With EAM (force field), we obtain for Co8Au (I4/mmm) a lowest zone-center optical phonon frequency (negative if imaginary) of 116.3 1/cm.
With EAM (force field), we obtain for intermetallic Ta4CoAl (P4/mcc) a lowest zone-center optical phonon frequency (negative if imaginary) of 52.71 1/cm.
With PBEsol, we obtain for Hf3SiN (Cmcm) a lowest zone-center optical phonon frequency (negative if imaginary) of 98.43 1/cm.
With PET-OMat-S (machine-learned potential), we obtain for intermetallic RuRh3 (I4/mmm) a lowest zone-center optical phonon frequency (negative if imaginary) of 159.0 1/cm.
Calculations on Hf2Ni3Cu4 (C2/m) with PBEsol yield a lowest zone-center optical phonon frequency (negative if imaginary) of 79.19 1/cm.
With PBEsol, we obtain for B4PAsSb2 (R3m) a lowest zone-center optical phonon frequency (negative if imaginary) of 78.77 1/cm.
Calculations on CoNi5 (P4/mmm) with PBEsol yield a lowest zone-center optical phonon frequency (negative if imaginary) of 116.0 1/cm.
Calculations on intermetallic Sr2Pd3 (Cmce) with MACE-MPA-0 (machine-learned potential) yield a lowest zone-center optical phonon frequency (negative if imaginary) of 48.00 1/cm.
Calculations on intermetallic Ta2Pd (P4/nmm) with EAM (force field) yield a lowest zone-center optical phonon frequency (negative if imaginary) of 71.91 1/cm.
With EAM (force field), we obtain for intermetallic CoPt2Cu2 (R3m) a lowest zone-center optical phonon frequency (negative if imaginary) of 41.83 1/cm.
With PET-OMat-S (machine-learned potential), we obtain for intermetallic MgGa2Al2 (I4/mmm) a lowest zone-center optical phonon frequency (negative if imaginary) of 26.25 1/cm.
Calculations on titanium copper antimonide (TiCuSb) (I4/mmm) with PET-OMAD-S (machine-learned potential) yield a lowest zone-center optical phonon frequency (negative if imaginary) of 77.44 1/cm.
Calculations on intermetallic WPd4 (I4/m) with PBEsol yield a lowest zone-center optical phonon frequency (negative if imaginary) of 129.0 1/cm.
Calculations on intermetallic Ti2Ni3Cu3 (R32) with MACE-MPA-0 (machine-learned potential) yield a lowest zone-center optical phonon frequency (negative if imaginary) of 82.17 1/cm.
Calculations on intermetallic Nb4VGa3 (I4/mcm) with MACE-MPA-0 (machine-learned potential) yield a lowest zone-center optical phonon frequency (negative if imaginary) of 86.72 1/cm.
With PET-OMat-S (machine-learned potential), we obtain for ScAsS (P4/nmm) a lowest zone-center optical phonon frequency (negative if imaginary) of 81.81 1/cm.
With PET-OMat-S (machine-learned potential), we obtain for Sc4Zn3Si (R-3m) a lowest zone-center optical phonon frequency (negative if imaginary) of 91.08 1/cm.
With PBEsol, we obtain for manganese zinc carbide (Mn2ZnC) (R-3m) a lowest zone-center optical phonon frequency (negative if imaginary) of 121.0 1/cm.
With PBEsol, we obtain for ScZrIn (I4mm) a lowest zone-center optical phonon frequency (negative if imaginary) of 129.2 1/cm.
Calculations on intermetallic MoCo3Al2 (P4/mmm) with PET-OMat-S (machine-learned potential) yield a lowest zone-center optical phonon frequency (negative if imaginary) of 140.5 1/cm.
Calculations on intermetallic MgFe4Rh5 (P4/mmm) with PBEsol yield a lowest zone-center optical phonon frequency (negative if imaginary) of 72.31 1/cm.
Calculations on strontium palladium arsenide (Sr3Pd2As3) (Cmcm) with PET-MAD-S 1.6 (machine-learned potential) yield a lowest zone-center optical phonon frequency (negative if imaginary) of 41.41 1/cm.
Calculations on intermetallic Zr4PdAu (P4/mmm) with PET-MAD-S 1.6 (machine-learned potential) yield a lowest zone-center optical phonon frequency (negative if imaginary) of 56.74 1/cm.
With PBEsol, we obtain for intermetallic Ba2CuZn (Amm2) a lowest zone-center optical phonon frequency (negative if imaginary) of 55.28 1/cm.